Computed values

CaNbO4 (space group P-1) was studied in r²SCAN, where its density equals 3.86 g/cm³, its energy above competing phases equals 67 meV/atom and its cohesive energy equals 6.18 eV/atom. CdGa2SnAs4 (space group I-42m) was studied in r²SCAN, where its density equals 5.47 g/cm³, its energy above competing phases equals 25 meV/atom and its cohesive energy equals 2.99 eV/atom. Within r²SCAN, the magnesium beryllium tin phosphide MgBeSn2P4 (space group No. 82) is found to have a density of 3.67 g/cm³ and a cohesive energy of 3.52 eV/atom. Ag2BeSnS4 (space group I-42m) was studied in r²SCAN+rVV10, where its density equals 4.69 g/cm³, its energy above competing phases equals 51 meV/atom and its cohesive energy equals 3.74 eV/atom. Fe3Ga2Ge4 (space group Cmcm) (no spin) was studied in r²SCAN, where its density equals 8.15 g/cm³, its cohesive energy equals 3.76 eV/atom and its states at Fermi level equals 0.496 per eV per atom. the titanium gallium carbide TiGa4C4 (space group No. 164) was studied in r²SCAN, where its density equals 5.86 g/cm³, its energy above competing phases equals 419 meV/atom, its cohesive energy equals 4.96 eV/atom and its states at Fermi level equals 0.14 per eV per atom. Within r²SCAN, the lithium platinum silicide Li2Pt5Si3 (space group No. 36) is found to have a density of 12.23 g/cm³, an energy above competing phases of 21 meV/atom, a cohesive energy of 5.33 eV/atom and a states at Fermi level of 0.29 per eV per atom. Within r²SCAN, YMoON (space group Pnma) (no spin) is found to have a density of 7.36 g/cm³, a cohesive energy of 6.25 eV/atom and a states at Fermi level of 0.129 per eV per atom. SiTeS (space group No. 12) was studied in r²SCAN+rVV10, where its density equals 3.48 g/cm³, its energy above competing phases equals 41 meV/atom and its cohesive energy equals 3.83 eV/atom. Within r²SCAN, c-BP is found to have a density of 2.97 g/cm³ and a cohesive energy of 5.27 eV/atom. When it is measured, the density is 2.971 g/cm³ and the cohesive energy is 5.1 eV per atom (heats of formation). the lead platinum selenide PbPtSe (space group No. 198) was studied in r²SCAN, where its density equals 12.01 g/cm³, its energy above competing phases equals 19 meV/atom and its cohesive energy equals 4.14 eV/atom. the aluminum selenide Al4Se3 (space group No. 58) was studied in r²SCAN+rVV10, where its density equals 3.77 g/cm³, its energy above competing phases equals 255 meV/atom and its cohesive energy equals 3.75 eV/atom.